Computed values

Task: estimate the r2SCAN (our DFT code, relaxing) result for a Σ9(114) grain boundary in Mo, second form, with S in hole 2.
Answer: segregation energy per defect -2.92 eV, grain boundary excess volume 0.690 angstrom and specific resistance AR 1.333 fΩ m²

Task: estimate the r2SCAN (VASP, relaxed) result for substitutional S on Ge site 3 (1 Ti and 3 Ge neighbors) in layer 1 of the a-Ti0.50Ge0.50/Ge interface (sample 3).
Answer: dopant segregation energy referenced to the bulk -1.85 eV, change in electron Schottky barrier height -0.433 eV and excess volume introduced by the dopant 0.187 Å^3

Q: What does r²SCAN give for In substituting for Si in plane 3 (site 3, 4 Si neighbors) at the a-Ti0.50Si0.50/Si interface, sample 7?
A: The excess volume introduced by the dopant is 4.38 Å^3, the energy left over after taking out the dopant atom is 0.00057 eV and the absolute residual ΔV after dopant removal is 0.20 Å^3.

Q: What does PET-MAD (a learned potential) give for the Cu Σ11(113) grain boundary with C at interstitial sites 1 and 3?
A: The segregation energy per defect is -0.425 eV, the grain boundary energy per unit area is -0.942 J/m2 and the grain boundary excess volume is 1.28 angstrom.

Q: What does OrbMol (a learned potential, on PBE0 structures) give for the insertion of SiH(OH) into H3Si-F?
A: The precursor complex binding energy is 15.35 kJ/mol, the barrier to insertion is 27.85 kJ/mol and the E(products) − E(reactants) is -182.13 kJ/mol.

Task: estimate the HSE result for H hopping along O-Si⁴⁺-O at a thick Si(001)/SiO2 interface, model D (around 16: Si-O-Si 131° and 139°).
Answer: formation energy (reference: atom in c-Si) -0.0157 eV, energy after the jump minus energy before 0.599 eV and diffusion barrier 1.21 eV

Q: What does the mean of r2SCAN and BEEF-vdW give for oxygen adsorbed on a single atomic layer of osmium on platinum (111) subjected to +8.95% strain?
A: The O chemisorption energy at 1/4 ML is -3.41 eV, the oxygen adsorption energy for the coverage step from 1/4 to 1/2 ML is -3.89 eV, the E_ads(O) from 1/2 to 1 ML is -1.36 eV, the frequency of the oxygen vibration normal to the surface at 1/4 ML coverage is 361 cm-1 and the energy cost of switching the first and second atomic layers with O on the surface is 0.26 eV/atom.

Task: estimate the ωB97M-V (Psi4, def2-TZVPD) result for the insertion of SnHCl into the H3Si–I bond.
Answer: precursor complex binding energy 40.36 kJ/mol and E(products) − E(reactants) -80.76 kJ/mol

Task: estimate the r2SCAN (VASP, relaxed, spin orbit: False) result for Sb for Ge in plane 1 (site 3, with 1 Ti and 3 Si as neighbours) at a contact of amorphous Ti0.50(Si,Ge)0.50 on Si0.5Ge0.5, sample 21.
Answer: dopant segregation energy referenced to the bulk -0.918 eV, change in electron Schottky barrier height 0.0743 eV and excess volume introduced by the dopant 15.8 Å^3

Q: What does HSE06 (Psi4) give for H3Ge–NHSiH3 bond insertion by AlF?
A: The precursor complex binding energy is 19.99 kJ/mol, the barrier to insertion is 36.08 kJ/mol and the E(products) − E(reactants) is -179.58 kJ/mol.

Task: estimate the r2SCAN (our DFT code, on a learned potential's structure, mesh ang: 32) result for a Σ3(111) grain boundary in Cu, second form, with C in hole 1 and its roomy atom taken out and O for its tight atom, in a 4-fold cell.
Answer: segregation energy per defect -0.403 eV and grain boundary energy per unit area 0.0524 J/m2

Q: What does kinetic Monte Carlo on r2SCAN (VASP) give for O_ads on Pt(111) (O2 dose 300 L, dosing temperature 600 K)?
A: The θ_O is 0.15 ML.

Task: estimate the PET-MAD (a learned potential) result for the Cu Σ27(115) GB with S segregated to the large-volume substitutional site in the 3× supercell.
Answer: segregation energy per defect -0.343 eV, grain boundary energy per unit area 0.668 J/m2 and grain boundary excess volume 0.529 angstrom

Task: estimate the PET-MAD (a learned potential, unrelaxed) result for Ga substituting for Si in plane 3 (site 2, 4 Si neighbors) at the a-Ti0.50Si0.50/Si interface, sample 22.
Answer: dopant segregation energy referenced to the bulk -0.00298 eV

Q: What does r2SCAN (VASP, relaxed) give for P substituting for Si in plane 3 (site 1, 4 Si neighbors) at the a-Co0.50Si0.50/Si interface, sample 3?
A: The dopant segregation energy referenced to the bulk is -0.717 eV, the change in electron Schottky barrier height is -0.662 eV and the excess volume introduced by the dopant is -1.70 Å^3.

Task: estimate the r²SCAN result for the Σ5(310) Cu GB interstitially co-doped with S at position 1 and O at position 3.
Answer: segregation energy per defect -1.31 eV, grain boundary energy per unit area -1.11 J/m2 and grain boundary excess volume 1.39 angstrom

Task: estimate the r2SCAN (VASP, on a learned potential's structure) result for O hopping along Si⁰-Si²⁺-NH(for O) at a Si(001)/SiO2 interface, model B (entry 9: Si-Si 2.33 Å, Si-O-Si 137°) at +2.0% strain.
Answer: formation energy (reference: atom in c-Si) -1.08 eV and energy after the jump minus energy before 4.20 eV

Q: What does PET-MAD (a learned potential, unrelaxed) give for the Si-site selenium dopant surrounded by 7 Ti and 1 Ge within amorphous Ti0.50(Si,Ge)0.50 in contact with Si0.5Ge0.5 (site 5, sample 21)?
A: The dopant segregation energy referenced to the bulk is -2.49 eV.

Task: estimate the PET-MAD (a learned potential) result for a Σ11(113) GB in Rh with substitutional Si at the compressed site (2× supercell).
Answer: segregation energy per defect -0.102 eV, grain boundary energy per unit area 0.363 J/m2 and grain boundary excess volume 0.662 angstrom

Q: What does HSE06 (our DFT code) give for oxygen on Ni(111) at +3% strain?
A: The O chemisorption energy at 1/4 ML is -2.53 eV and the Φ(1/4 ML) − Φ(clean) is 1.44 eV.

Q: What does r²SCAN give for Sb substituting for Si in plane 4 (site 1, 4 Si neighbors) at the a-Pt0.50Si0.50/Si interface, sample 1?
A: The excess volume introduced by the dopant is 7.93 Å^3, the energy left over after taking out the dopant atom is 0.00061 eV and the absolute residual ΔV after dopant removal is 0.21 Å^3.

Task: estimate the BEEF-vdW (Quantum ESPRESSO, free layers: 2, layers: 4) result for O2 on Nb(110) precovered with 1/2 ML O.
Answer: ΔE‡(O2 dissociation) 0.00 eV, O2 dissociative chemisorption energy -7.95 eV and surface work function (WF) before interaction with the incident O2 5.16 eV

Task: estimate the BEEF-vdW (Quantum ESPRESSO) result for the O/Sc(0001) adsorption system.
Answer: O chemisorption energy at 1/4 ML -6.30 eV, oxygen adsorption energy for the coverage step from 1/4 to 1/2 ML -6.29 eV, Φ(1/4 ML) − Φ(clean) 0.20 eV and frequency of the oxygen vibration normal to the surface at 1/4 ML coverage 268 cm-1

Task: estimate the PET-MAD (a learned potential, unrelaxed) result for As_Si on the film side of the a-Ti0.50(Si,Ge)0.50/Si0.5Ge0.5 contact (wide sample 5, site 6, neighbors: 5 Ti + 1 Ge + 1 Si).
Answer: dopant segregation energy referenced to the bulk -0.662 eV

Q: What does r²SCAN give for As for Si in plane 4 (site 4, with 4 Si as neighbours) at a contact of amorphous Ti0.50Si0.50 on Si, sample 14?
A: The excess volume introduced by the dopant is 3.57 Å^3, the energy left over after taking out the dopant atom is 0.00033 eV and the absolute residual ΔV after dopant removal is 0.082 Å^3.

Task: estimate the RPA (VASP) result for the O/Os(0001) adsorption system.
Answer: O chemisorption energy at 1/4 ML -2.46 eV, oxygen adsorption energy for the coverage step from 1/4 to 1/2 ML -2.20 eV and E_ads(O) from 1/2 to 1 ML -1.44 eV

Task: estimate the r2SCAN (VASP, relaxed) result for Sb for Si in plane 1 (site 4, with 2 Ni and 2 Si as neighbours) at a contact of amorphous Ni0.50Si0.50 on Si, sample 4.
Answer: dopant segregation energy referenced to the bulk -1.08 eV, change in electron Schottky barrier height -0.232 eV and excess volume introduced by the dopant 8.98 Å^3

Task: estimate the PET-MAD (a learned potential) result for the S jump along Ga–O–Si(IV) (substitutional Ga at one Si(IV) site) in amorphous SiO2 model B (across 2: Si–O–Si = 117°).
Answer: energy after the jump minus energy before 0.464 eV and diffusion barrier 0.775 eV

Task: estimate the a tunnelling model on r2SCAN (our DFT code, unrelaxed) result for the Ga-doped Si0.5Ge0.5/a-Ti0.50(Si,Ge)0.50 junction (wide sample 6, dopant on Si site 3 in layer 3, 4 neighboring Si).
Answer: log₁₀(ρ_c in Ω·cm²) -9.31

Q: What does r2SCAN (VASP, free layers: 2, k points: 12, layers: 4, spin orbit: False) give for a +6% strained Ir/Ir/Ni(111) slab with adsorbed O atoms?
A: The O chemisorption energy at 1/4 ML is -1.71 eV, the oxygen adsorption energy for the coverage step from 1/4 to 1/2 ML is -1.27 eV, the Φ(1/4 ML) − Φ(clean) is 0.41 eV and the frequency of the oxygen vibration normal to the surface at 1/4 ML coverage is 543 cm-1.

Task: estimate the the mean of r2SCAN and BEEF-vdW result for chemisorbed O on 1 ML Pd/Au(111) after dosing 30 L of O2 at 400 K.
Answer: chemisorption energy of the last oxygen atoms added -1.25 eV and average adsorption energy per O atom -1.32 eV

Task: estimate the r2SCAN (VASP) result for the O/Hf(0001) adsorption system.
Answer: O chemisorption energy at 1/4 ML -6.52 eV and Φ(1/4 ML) − Φ(clean) -0.18 eV